First-principles data

## MnNbS4 [C2/m]
r²SCAN+rVV10 results
total magnetic moment per atom: 0.63 μ_B/atom

## La4Pt3Te [P6_3/mmc, No. 194]
r2SCAN results
theoretical band gap including spin-orbit coupling: 0.00 eV

## Ta4Mo [I4/m, No. 87]
r2SCAN results
Ta 5d electron count per atom (filled states): 4.0
occupied Ta 5d band center relative to the Fermi level: -1.92 eV
Mo 4d electron count per atom (filled states): 5.4
occupied Mo 4d band center relative to the Fermi level: -2.03 eV

## Fe2NiRuP2 [Pmc2_1, No. 26]
r2SCAN results
avg. Bader vol. (Fe): 9.6 Å3
avg. Bader vol. (Ni): 9.6 Å3
avg. Bader vol. (Ru): 13.9 Å3
avg. Bader vol. (P): 12.7 Å3

## C11H12F2O4 [C2, No. 5]
HSE06 results
theoretical Eg^dir: 5.15 eV
theoretical band gap including spin-orbit coupling: 4.96 eV

## ZrNiSiP [P4/nmm, No. 129]
r2SCAN results
L*: 74
CIE 1976 a* coordinate: 6
CIELAB b* (+ yellow, − blue): 0.00
metric chroma C*ab: 6

## BaSmFe2O5 [P4/mmm, No. 123]
HSE06 results
remark: 4f levels left out
theoretical energy band gap: 1.56 eV

## La2RhIr3 [R-3m, No. 166]
r2SCAN results
absorption cross section per particle volume (C_abs/V) for a small sphere immersed in water, 400 to 700 nm: 13 μm²/μm³
absorption cross section per particle volume (C_abs/V) for a small sphere immersed in water, 700 to 1350 nm: 2.5 μm²/μm³